| Crystal | Space group | System | Theory | Remark | Result | observed |
|---|---|---|---|---|---|---|
| monoclinic Ca₃Y₃AsP₂S₃ | Cm | - | r²SCAN | doubtful | electron band mass 0.32 m_0 | - |
| tetragonal Zr₂TiC₃ | I4/mmm | W-for-Ti substitution (WTi), 1 in 5 | HSE06 | - | density of states N(E) averaged over approximately E_F ± 0.4 eV 0.149 states/eV per atom | - |
| cubic MgHfNi₄ | F4̄3m | neutral Hf-on-Mg antisite (HfMg), 24-atom cell, from the pure elements | PBEsol | - | defect formation enthalpy ΔH_f -0.5 eV | - |
| Ti5Co4Al | P4/mmm | (101) surface, 8.5 Å film | PBEsol | - | γ_surf 2.5 J/m^2 | - |
| tetragonal V₂WRh | P4/mmm | - | SevenNet-0 (machine-learned potential) | - | Voigt–Reuss–Hill shear modulus 43.70 GPa; isotropic Young's modulus in the Voigt–Reuss–Hill (VRH) scheme 123.0 GPa; stiffness matrix element C11 250.9 GPa; stiffness matrix element C12 198.7 GPa; stiffness matrix element C13 200.3 GPa; stiffness matrix element C33 285.1 GPa | - |
| monoclinic Ga₅Al₂P₄Sb₃ | Cm | neutral Al-on-Ga antisite (AlGa) (site 4 of 5), 42-atom cell, from the pure elements | PBEsol | - | defect formation enthalpy ΔH_f 0.0 eV | - |
| orthorhombic Ta₅B₂P | Fmmm | Hf-for-Ta substitution (HfTa) (4-fold site), 1 in 20 | r²SCAN | - | substitutional energy 0.7 eV | - |
| cubic Nb₃Ga₂C | P4₁32 | (001) surface plane, 8.8 Å film | WC | - | E_vac − E_F 3.9 eV | - |
| YScO3 | R-3 | neutral Sc vacancy, 40-atom cell | HSE06 | - | calculated largest eigenvalue gap in the neighborhood of the Fermi level 3.877 eV; calculated electronic gap between occupied and empty levels 1.946 eV; total spin magnetic moment of the cell 3 μ_B; maximum atom-resolved spin moment 0.653 μ_B | YScO3 (amorphous): band gap = 6.0 eV (film) |
| K₂NiO₂ | - | (110) surface slab, about 11 Å thick | PBEsol+SOC | - | magnetization M 0.4 Bohr magnetons per atom | - |
| zinc-blende gallium monoarsenide | F4̄3m | P-for-Ga substitution (PGa), 1 in 16 | PBEsol | - | substitutional energy 2.4 eV | - |
| monoclinic BeCdHgTe₃ | Cm | (010) surface plane, 4.3 Å film | r²SCAN | - | γ_surf 0.2 J/m^2 | - |
| orthorhombic Zr₄C₃O | Cmmm | neutral O vacancy defect (VO), 32-atom cell, from the pure elements | PBEsol | - | defect formation enthalpy ΔH_f 5.3 eV | - |
| tetragonal Pd₈Au | I4/mmm | (100) surface plane, 8.3 Å film | r²SCAN | - | E_vac − E_F 4.7 eV | - |
| hexagonal Ta₄C₂SbAs | P6̄m2 | (112̄0) surface plane, 5.0 Å film | PBEsol | - | γ_surf 2.3 J/m^2 | - |
| YTaN2 | Pnma | - | PET-MAD-S 1.6 (machine-learned potential) | - | Voigt–Reuss–Hill shear modulus 134.1 GPa; isotropic Young's modulus in the Voigt–Reuss–Hill (VRH) scheme 330.1 GPa; VRH Poisson's ratio 0.231; longitudinal sound velocity v_l (polycrystalline) 6.232 km/s; polycrystalline transverse sound velocity 3.686 km/s; Debye temperature (elastic) 523.4 K | - |
| tetragonal Ca₂RuNiGe₂ | P4̄m2 | Fe-for-Ru substitution (FeRu), 1 in 4 | r2SCAN+rVV10 | - | density of states N(E) averaged over approximately E_F ± 0.4 eV 0.581 states/eV per atom; spin polarization P close to the Fermi level -0.24 %; total spin magnetic moment of the cell 2.553 μ_B; maximum atom-resolved spin moment 2.653 μ_B | - |
| Hf5ZrC3N3 | Amm2 | neutral C-on-N antisite (next to 5 Hf and 1 Zr), 24-atom cell, from the pure elements | PET-OMat-S (machine-learned potential) | - | defect formation enthalpy ΔH_f 1.5 eV | - |
| trigonal Pt₂Ag | P3̄m1 | (101̄1) surface plane, 13.6 Å film | rMS-RPBEl | - | density of states N(E) averaged over approximately E_F ± 0.2 eV 1.032 states/eV per atom | - |
| monoclinic Ti₂TlInSn₂ | Pm | - | r²SCAN | doubtful: the cell and its end members may not have kept one structure | energy of mixing ΔE_mix (reference states: TiInSn and TiTlSn, both in space group Cmcm) 49.19 meV per atom | - |
| B2 VRu | Pm-3m | (110) surface, 6.3 Å film | PBEsol | - | γ_surf 2.6 J/m^2 | - |
| YNbN2O | Ima2 | - | PBEsol | - | heat of formation -2.0 eV per atom | - |
| monoclinic ZrNbNO₃ | P2₁ | (100) surface plane, 5.0 Å film | WC | doubtful: it includes the strain energy of another functional's geometry | γ_surf 1.2 J/m^2 | - |
| orthorhombic ScTi₃ | Pmmn | - | HSE06 | - | density of states N(E) averaged over approximately E_F ± 0.2 eV 0.629 states/eV per atom | - |
| PdAu2 | R-3m | - | EAM (force field) | - | mean atomic volume 16 Å³ per atom | - |
| InAlSb2 | R3m | Cd substituting for Al, 1 in 7 | PET-MAD-S 1.6 (machine-learned potential) | - | substitutional energy 0.3 eV | - |
| monoclinic Hf₃ZrS₄Se₄ | P2/m | - | r2SCAN+D3(BJ) | - | a-axis length 6.409 Å; b-axis length 3.700 Å; cell parameter along the c axis 12.18 Å | - |
| orthorhombic MgVO₃ | Cmcm | Ni-for-Mg substitution (Ni_{Mg}), 1 in 6 | BEEF-vdW | doubtful: the moment doesn't fit the electron count, so bands are partly filled on this k-mesh | calculated largest eigenvalue gap in the neighborhood of the Fermi level 0.597 eV; calculated electronic gap between occupied and empty levels 0.000 eV | - |
| Zn2SeTe | Pmm2 | neutral Te-on-Zn antisite (next to 4 Te), 24-atom cell | r²SCAN | doubtful | total spin magnetic moment of the cell 0.222 μ_B; maximum atom-resolved spin moment 0.043 μ_B | - |
| Ni5Ga6 | Immm | (001) surface, 11.9 Å film | GAM | - | E_vac − E_F 4.5 eV | - |
| orthorhombic Y₂RhPt₅ | Pbam | neutral H interstitial (Hᵢ), 32-atom cell | r²SCAN | - | density of states N(E) averaged over approximately E_F ± 0.4 eV 0.702 states/eV per atom | - |
| Hf2Ta5MoC6 | P1 | - | r²SCAN | - | density of states N(E) averaged over approximately E_F ± 0.4 eV 0.263 states/eV per atom | - |